DFT results

r²SCAN+D3(BJ) gives a 2D sheet of ordered W0.5Mo0.5Se1.5Te0.5 (C2/m) (number of layers: 1) a me* of 0.47 mₑ. DFT-PBE predicts that the (001) surface of KF (Fm-3m) (8.1 Å film) has a surface energy σ of 0.18 J/m². PBE+D3(BJ) predicts that a 2D sheet of zirconium tin selenide ZrSnSe4 (P2/m) (2-layer) has a mean NN distance of 2.695 angstrom, a distance between the outermost atomic planes of 9.294 angstrom and an average interlayer spacing of 6.083 angstrom. DFT-PBEsol predicts that the (110) surface of IrNiSi2 (Pmm2) (6.7 Å film) has a mean NN distance of 2.325 angstrom, a film thickness measured between the outermost atomic centers of 4.680 angstrom and a minimum distance between any two atoms of 2.245 angstrom. PBE+D4 gives a neutral Sb monovacancy in LiSbSe2 (R-3m) (28-atom supercell, referenced to the pure elements) a formation energy E_f of 2.10 eV. PBE+D3(BJ) predicts that a 2D sheet of Nb2W3S5Se5 (Cm) (2-layer) (remark: doubtful) has a work function Φ of 5.36 eV. DFT (r2SCAN) gives the (110) surface of lead germanide PbGe (F-43m) (11.4 Å thick layer) a work function Φ of 4.36 eV. hybrid DFT (HSE06) predicts that Zn2ScInAl2O8 (C2/m) (remark: doubtful: it includes the strain energy of another functional's geometry) has a mixing energy relative to ZnScAlO4 and ZnInAlO4 in the Imma structure of 4.996 meV atom⁻¹. DFT (r2SCAN) predicts that a Ga3PAsSb(11-20) slab (P3m1) (6.0 Å thick layer) (remark: doubtful: it includes the strain energy of another functional's geometry) has a surface energy σ of 0.66 J/m². DFT-PBE gives the (001) surface of tantalum titanium carbide Ta2TiC3 (Immm) (4.7 Å thick layer) a work function Φ of 4.18 eV. DFT (LDA) gives the tantalum niobium tungsten sulfide TaNbWS6 (Cm) (remark: doubtful: it includes the strain energy of another functional's geometry) a heat of formation of -1.27 eV per atom. optB86b-vdW gives the (110) surface of CoCuAl (F-43m) (7.7 Å film) a work function Φ of 4.71 eV.